formula  space group  theory  K<sub>0</sub> [GPa]
GdSn<sub>22</sub>SbO<sub>48</sub>  Cm  DFT-r2SCAN  202
Ta<sub>3</sub>W<sub>4</sub>C<sub>3</sub>  P4/nmm  DFT-r2SCAN  327
Li<sub>4</sub>CaW<sub>3</sub>O<sub>12</sub>  P2/c  DFT-r2SCAN  81
HgMn<sub>6</sub>O<sub>13</sub>  P-1  r2SCAN+U  106
Ca<sub>3</sub>N<sub>2</sub>  C2/m  DFT-r2SCAN  75
NiRhBi<sub>4</sub>  P2<sub>1</sub>/c  r2SCAN+rVV10  92
Sc<sub>6</sub>Ti<sub>3</sub>C<sub>8</sub>  P-31m  DFT-r2SCAN  162
CeTh<sub>7</sub>O<sub>16</sub>  R-3m  DFT-r2SCAN  198
Co2Ni3Zn2Ga2Ge2  Immm  DFT-r2SCAN  144
SrLa<sub>3</sub>Al<sub>4</sub>O<sub>12</sub>  P4/mmm  DFT-r2SCAN  200
NiBe16Si16As32  P1  DFT-r2SCAN  83
ordered Sn<sub>0.5</sub>Ge<sub>0.5</sub>Se  R3m  r2SCAN+rVV10  38